optB88-vdW//r2SCAN+rVV10 run on bare W(110), reaction CH3S* + H2O → MeSH + OH* at a full inhibitor layer of methanethiol (bound by MeSH → CH3S* + ½ H2; 8.1 per nm²), 1.48 nm² cell (remark: r2SCAN+rVV10 missed its lab check on layers' densities and losses) finished: net reaction energy with reactants and products at infinite separation and the surface annealed = 0.50 eV
transition-state theory on HSE06-D3(BJ)//r2SCAN+rVV10 run on amorphous HfO₂ with no terminating surface groups, tetrakis(dimethylamido)hafnium adsorbed on a full inhibitor layer of aniline (bound by aniline → C6H6N* + H*; 1.7 per nm²), 1.19 nm² cell (remark: not checked against measurements; one patch of a glass that a learned potential made; with estimated vibrations) finished: activation energy for molecular desorption from the Arrhenius equation at 250 °C = 1.78 eV, log10 of the rate coefficient for molecular desorption in s⁻¹ at 150 °C = 1.8, log10 of the rate coefficient for molecular desorption in s⁻¹ at 250 °C = 5.9, log10 of the rate coefficient for molecular desorption in s⁻¹ at 350 °C = 8.6
transition-state theory on optB88-vdW//r2SCAN+rVV10 run on amorphous Al₂O₃ film surface with an areal OH density of 7.2/nm², reaction O-H* + SiPh(OMe)3 → O-SiPh(OMe)2* + MeOH (SiPh(OMe)3 = trimethoxy(phenyl)silane), 2.22 nm² cell, gas at 10 Pa (remark: r2SCAN+rVV10 missed its lab check on sticking probabilities; a higher saddle may lie on the way; an unconfirmed saddle; from a constrained structure, not a true saddle; one patch of a glass that a learned potential made; the saddle may be that of another motion; the slab has a lower form) finished: Arrhenius activation energy referenced to the adsorbed state at 250 °C = 1.20 eV, log10 of the rate constant from the adsorbed state in s⁻¹ at 250 °C = 0.4, log kb (base 10, backward reaction, s⁻¹) at 250 °C = 0.1, log10 of the reaction probability per surface collision at 250 °C = -4.1
optB88-vdW//r2SCAN+rVV10 run on amorphous SiO2 with 4.1 OH per nm², reaction AlH3(NMe3) → AlH3* + NMe3 (AlH3(NMe3) = trihydrido(trimethylamine)aluminium) at a full inhibitor layer of (dimethylamino)trimethylsilane (bound by SiMe3(NMe2) + H* → SiC3H9* + C2H7N; 2.8 per nm²), less one molecule per cell,, 1.45 nm² cell (remark: not checked against measurements; one patch of a glass that a learned potential made; the slab has a lower form) finished: overall reaction energy, separated reactants to separated products = 0.43 eV
transition-state theory on r2SCAN+rVV10 run on clean ruthenium (0001) surface, (cyclopentadienyl)tris(dimethylamido)hafnium adsorbed on a full inhibitor layer of butyltrihydroxysilane (bound by Si(nBu)(OH)3 → SiC4H11O3* + ½ H2; 5.1 per nm²), 1.57 nm² cell (remark: not checked against measurements; with estimated vibrations) finished: log10 of the rate coefficient for molecular desorption in s⁻¹ at 150 °C = 12.0
transition-state theory on r2SCAN+rVV10 run on bare Cu(111), reaction [C7H7N]H* + Ru(EtCp)2 → [C7H7N]Ru(EtCp)* + EtCpH (Ru(EtCp)2 = bis(ethylcyclopentadienyl)ruthenium) at a full inhibitor layer of p-toluidine (bound by toluidine → C7H8N* + ½ H2; 4.0 per nm²), less one molecule per cell,, 1.48 nm² cell, gas at 10 Pa (remark: not checked against measurements; a lower path may exist; a spectator ligand has slipped on or left its metal; with estimated vibrations) finished: log10 of the first-order pre-exponential factor for reaction of the adsorbed species in s⁻¹ at 250 °C = 13.9, log10 of the rate constant from the adsorbed state in s⁻¹ at 250 °C = -8.3
transition-state theory on ωB97M-V//r2SCAN+rVV10 run on H-terminated 4H-SiC(0001) (one H per surface Si atom), reaction Si-H* + Hf(NEtMe)4 → Si-Hf(NEtMe)3* + HNEtMe (Hf(NEtMe)4 = tetrakis(ethylmethylamido)hafnium), 1.56 nm² cell, gas at 10 Pa (remark: r2SCAN+rVV10 missed its lab check on sticking probabilities; a lower path may exist; on the hexagonally stacked one of this polytype's two terraces; the saddle may be that of another motion) finished: log₁₀ of the net reaction rate per surface site (s⁻¹) at 150 °C, side reactions ignored = -16.6, log₁₀ of the net reaction rate per surface site (s⁻¹) at 250 °C, side reactions ignored = -14.3, log₁₀ of the net reaction rate per surface site (s⁻¹) at 350 °C, side reactions ignored = -12.8, log₁₀ of the net reaction rate per surface site (s⁻¹) at 450 °C, side reactions ignored = -11.7
transition-state theory on r2SCAN+rVV10 run on hydroxylated hexagonal La₂O₃(0001) (10.0 OH/nm²), MoO2Cl2 adsorbed, 1.20 nm² cell (remark: not checked against measurements; includes a surface proton's move; the slab has a lower form; the surface has many forms, and lower ones may exist) finished: activation energy for molecular desorption from the Arrhenius equation at 250 °C = 3.06 eV, lg(A/s⁻¹) for desorption of the undissociated molecule, T = 250 °C = 18.9, log10 of the rate coefficient for molecular desorption in s⁻¹ at 150 °C = -17.6, log10 of the rate coefficient for molecular desorption in s⁻¹ at 250 °C = -10.6, log10 of the rate coefficient for molecular desorption in s⁻¹ at 350 °C = -5.9, log10 of the rate coefficient for molecular desorption in s⁻¹ at 450 °C = -2.5
r2SCAN+rVV10 run on clean TiN(100) surface, reaction Ru(tmm)(CO)3 → Ru(tmm)(CO)2* + CO* (Ru(tmm)(CO)3 = tricarbonyl(trimethylenemethane)ruthenium) at a full inhibitor layer of butanoic acid (bound by nPrCOOH → C4H7O2* + ½ H2; 5.6 per nm²), less one molecule per cell,, 1.78 nm² cell (remark: not checked against measurements; a higher saddle may lie on the way; from a constrained structure, not a true saddle; its electronic state is in doubt) finished: activation energy Ea referenced to the adsorbed state = 2.44 eV
transition-state theory on rev-vdW-DF2//r2SCAN+rVV10 run on amorphous MoO3 with 4.1 OH per nm² (a model of molybdenum's native oxide), reaction Ru(EtCp)2 → C14H17Ru* + H* (by C-H scission, and then H2O leaves to the gas; Ru(EtCp)2 = bis(ethylcyclopentadienyl)ruthenium) at a full inhibitor layer of (dimethylamino)trimethylsilane (bound by SiMe3(NMe2) + H* → SiC3H9* + C2H7N; 2.7 per nm²), 1.46 nm² cell, gas at 10 Pa (remark: not checked against measurements; from a constrained structure, not a true saddle; its electronic state is in doubt; one patch of a glass that a learned potential made; with estimated vibrations) finished: Arrhenius activation energy referenced to the adsorbed state at 250 °C = 1.81 eV, log10 of the rate constant from the adsorbed state in s⁻¹ at 250 °C = -3.9
HSE06-D3(BJ)//r2SCAN+rVV10 run on Si(100)-(2×1) surface with one OH and one H per dimer and all OH groups aligned on one side of the row, reaction O-H* + Hf(MeCp)2Me(OMe) → O-Hf(MeCp)2Me* + MeOH (Hf(MeCp)2Me(OMe) = methoxo(methyl)bis(methylcyclopentadienyl)hafnium), 1.18 nm² cell (remark: r2SCAN+rVV10 missed its lab check on barriers) finished: activation energy Ea referenced to the adsorbed state = 0.45 eV, apparent barrier (transition state vs. separated reactants) = -0.66 eV
r2SCAN+rVV10 run on amorphous InGaZnO₄ film surface with an areal OH density of 6.9/nm², reaction Ru(dmbd)(CO)3 → RuC9H10O3* (in which its C bonds to the surface's O; Ru(dmbd)(CO)3 = tricarbonyl(2,3-dimethylbutadiene)ruthenium), 1.16 nm² cell (remark: one patch of a glass that a learned potential made; the slab has a lower form) finished: length of the new C-O bond in the product = 1.35 angstrom
rev-vdW-DF2//r2SCAN+rVV10 run on bare cubic TaN(100), distorted, reaction [C2H3O2]* + HfCl4 → Cl* + [C2H3O2]HfCl3* at a full inhibitor layer of acetic acid (bound by AcOH → C2H3O2* + ½ H2; 5.2 per nm²), 1.54 nm² cell (remark: not checked against measurements; the ideal slab's distortion is peculiar to this cell) finished: apparent barrier (transition state vs. separated reactants) = 0.68 eV
transition-state theory on optB88-vdW//r2SCAN+rVV10 run on bare Mo(110), H2 adsorbed on a full inhibitor layer of 2,2,6,6-tetramethyl-3,5-heptanedione (enol) (bound by Hthd → C11H19O2* + ½ H2; 1.3 per nm²), 1.54 nm² cell, gas at 10 Pa (remark: r2SCAN+rVV10 missed its lab check on layers' densities and losses; a bond of the adsorbed molecule is much longer than in the gas) finished: common logarithm of the fraction of sites occupied by the intact molecule at equilibrium at 250 °C, disregarding reactions = -6.7
rev-vdW-DF2//r2SCAN+rVV10 run on AlN(0001), with NH2 on three in four of the top Al atoms and NH3 on the rest, carrying the product of Mo(cht)(CO)3 → Mo(cht)(CO)2* + CO, reaction Mo(cht)(CO)2* + H2 → Mo(cht)(CO)2(H2) (which leaves the surface), 1.00 nm² cell (remark: not checked against measurements; a higher saddle may lie on the way; an unconfirmed saddle; the polar slab has an unscreened field) finished: activation energy Ea referenced to the adsorbed state = 0.65 eV, apparent barrier (transition state vs. separated reactants) = 0.56 eV
transition-state theory on ωB97M-V//r2SCAN+rVV10 run on hydroxylated m-ZrO₂(-111) surface (4.5 bridging OH/nm²), reaction O-H* + Ru(EtCp)(NC4H4) → O-Ru(NC4H4)* + EtCpH (Ru(EtCp)(NC4H4) = (ethylcyclopentadienyl)(pyrrolyl)ruthenium), 1.33 nm² cell, gas at 10 Pa (remark: r2SCAN+rVV10 missed its lab check on sticking probabilities; a higher saddle may lie on the way) finished: log10 of the rate constant from the adsorbed state in s⁻¹ at 250 °C = -10.7
transition-state theory on r2SCAN+rVV10 run on clean cobalt (0001) surface, reaction [C5H14NSi]* + CoCp(CO)2 → C5H5* + [C5H14NSi]Co(CO)2* (CoCp(CO)2 = dicarbonyl(cyclopentadienyl)cobalt) at a full inhibitor layer of (dimethylamino)trimethylsilane (bound by SiMe3(NMe2) → SiC5H14N* + ½ H2; 2.0 per nm²), 1.47 nm² cell, gas at 10 Pa (remark: not checked against measurements; from a constrained structure, not a true saddle; with estimated vibrations) finished: log10 of the first-order pre-exponential factor for reaction of the adsorbed species in s⁻¹ at 250 °C = 13.1, log10 of the rate constant from the adsorbed state in s⁻¹ at 250 °C = -13.8
transition-state theory on r2SCAN+rVV10 run on clean C54-TiSi₂(001) surface, reaction Hf(NMe2)4 → C8H23HfN4* + H* (by C-H scission; Hf(NMe2)4 = tetrakis(dimethylamido)hafnium) at a full inhibitor layer of acetylacetone (enol) (bound by Hacac → C5H7O2* + H*; 2.6 per nm²), 1.57 nm² cell, gas at 10 Pa (remark: not checked against measurements; other bonds change too; the slab has a lower form; with estimated vibrations) finished: log kb (base 10, backward reaction, s⁻¹) at 250 °C = -1.1
transition-state theory on optB88-vdW//r2SCAN+rVV10 run on amorphous Si3N4 with 4.3 NH2 and 4.3 NH per nm², reaction N-H* + Hf(NMe2)4 → N-Hf(NMe2)3* + HNMe2 (Hf(NMe2)4 = tetrakis(dimethylamido)hafnium) at a full inhibitor layer of pinacolborane (bound by HBpin + H* → BC6H12O2* + H2; 1.7 per nm²), less one molecule per cell,, 1.16 nm² cell, gas at 10 Pa (remark: not checked against measurements; crowded by its periodic images; its edge-sharing tetrahedra may be unusually reactive; one patch of a glass that a learned potential made; the slab has a lower form; with estimated vibrations) finished: Arrhenius activation energy referenced to the adsorbed state at 250 °C = 0.22 eV, log10 of the rate constant from the adsorbed state in s⁻¹ at 250 °C = 10.9
r2SCAN+rVV10 run on amorphous WO3 with 4.1 OH per nm² (a model of tungsten's native oxide), carrying the product of O-H* + Ru(EtCp)(NC4H4) → O-Ru(EtCp)* + pyrrole, reaction Ru(EtCp)* + H2 → RuH(EtCp)* + H* (with that H on an atom that held the fragment), 1.46 nm² cell (remark: one patch of a glass that a learned potential made; the reference surface relaxed to a lower form) finished: dTS(H–O) of the bond formed in the reaction = 1.08 angstrom, dTS(Ru–H) of the bond formed in the reaction = 1.69 angstrom, H-H separation in the transition state, bond broken in the reaction = 1.30 angstrom, lower limit of the transition-state imaginary frequency = 598 cm-1, ZPE(TS) − ZPE(separated reactants) = 0.08 eV